Computed values

lithium dichromate (Li2Cr2O7) in C2/c, monoclinic was studied in r2SCAN, of the electrons alone, at long wavelengths, where its linear birefringence equals 0.137 and its refr. index equals 1.812.
Within at 0 K, r2SCAN, GaSi3C3N in Pm is found to have a maximum r_ij^S of 0.39 pm/V, a maximum ratio of clamped n³r to the dielectric constant in the field direction of 0.61 pm/V and a clamped (n³r)_max of 6.1 pm/V.
a (310)-oriented ZnY2O4 surface in Fd-3m, cubic was studied in r2SCAN, where its surface energy equals 1.03 J m⁻².
Within HSE06, ZrAg2TeO6 in R-3, rhombohedral is found to have a theoretical energy band gap of 3.48 eV.
Within phonons alone in r2SCAN, at 300 K, AlTa6C4 in Cmcm, orthorhombic is found to have an electron mean free path λ at 300 K (r2SCAN) of 2.9 nm.
Within r2SCAN, a (10-1)-oriented IrMg3La surface in P2_1/m, monoclinic is found to have a WF of 3.12 eV.
Within r2SCAN, Nb2BS in P6_3/mmc, hexagonal is found to have a root-mean-square Fermi speed ⟨v_F²⟩^(1/2) of 6.56 10⁵ m/s, a ħω_p,a of 5.27 eV, a plasma frequency along the b axis of 5.27 eV and a plasma frequency for light polarized along c of 4.43 eV.
Cu2GaBS4 in I-4 was studied in r2SCAN, where its D_calc equals 4.29 g/cm^3, its energy above the convex hull of competing phases equals 9 meV atom⁻¹ and its E_coh equals 4.15 eV per atom.
Within r2SCAN, Sc2NaS3 in P-3m1, trigonal is found to have a ΔE_f of -2.05 eV per atom.
Within HSE06, ordered CdSn0.5Si0.5P2 in I-4, tetragonal is found to have a theoretical minimum vertical gap between the valence and conduction bands of 2.04 eV.
Pd2PbO4 in I4_1/a, tetragonal was studied in PBEsol, where its bulk modulus K equals 124 GPa.
Within PBEsol, RuNb2B2 in P4/mnc, tetragonal is found to have a bulk modulus K of 289 GPa.
ordered Mg0.25Hg0.5Cd0.25S in I-42m, tetragonal (temperature: 300, mass of: Hg, mass: 112.4) was studied in Boltzmann equation in r2SCAN, with Hg's mass set to 112.4, where its relative coherence contribution to the lattice thermal conductivity at 300 K (BTE, r2SCAN, one element's mass changed) equals 10.53 %, its r2SCAN BTE 4ph share of heat-carrying phonon scattering at T = 300 K with mass substitution on one element equals 38.8 %, its κ-weighted median phonon MFP at 300 K with mass substitution on one element (Boltzmann transport, r2SCAN meta-GGA) equals 31.0 nm, its lattice thermal conductivity along the a axis at 300 K from the Boltzmann transport equation in r2SCAN with the atomic mass of one element changed equals 1.39 W/(m·K), its b-axis lattice thermal conductivity at 300 K (BTE, r2SCAN) with the atomic mass of one element changed equals 1.39 W/(m·K) and its lattice thermal conductivity along the c axis at 300 K (BTE, r2SCAN, one element's mass modified) equals 0.99 W/(m·K).
CdLuRbTe3 in Cmcm, orthorhombic was studied in HSE06, where its frequency of the highest optical mode at Γ calculated with the HSE06 hybrid functional, neglecting LO–TO splitting equals 169 cm-1, its HSE06-calculated scattering efficiency S of the strongest Raman band above 50 cm⁻¹ equals 661.7 10⁻⁹ per cm and steradian, its HSE06 Raman efficiency summed over all non-longitudinal modes above 50 cm⁻¹ equals 1691.1 10⁻⁹ per cm and steradian, its fraction of the total integrated Raman intensity in the strongest peak (HSE06) equals 39 % and its ω of the strongest Raman mode in HSE06 equals 127 cm-1.
Sc5SiS4 in I4/m, tetragonal was studied in r2SCAN, where its electrical resistivity of a square nanowire 8 nm wide at 300 K (r2SCAN, with any SOC correction) equals 29.9 uOhm cm, its τ_Drude (300 K, r2SCAN, SOC-corrected where applicable) equals 9.6 fs, its phonon-limited resistivity at 77 K from the Ziman formula (r2SCAN, including any spin-orbit correction) equals 2.40 uOhm cm, its unscreened free-carrier plasma energy (r2SCAN meta-GGA, any SOC correction included) equals 4.79 eV, its phonon-limited (1/ρ)(dρ/dT) at T = 300 K equals 0.386 % per K and its resistivity anisotropy ρ_max/ρ_min (r2SCAN, with any spin-orbit correction) equals 1.21.
Within r2SCAN, Cs2In6Ge3Te14 in P-3m1 is found to have a D_calc of 5.01 g/cm^3, an energy above the convex hull of competing phases of -20 meV atom⁻¹ and an E_coh of 2.90 eV per atom. Experimentally, it has a density of 5.3 g/cm³ (trigonal, X-ray density).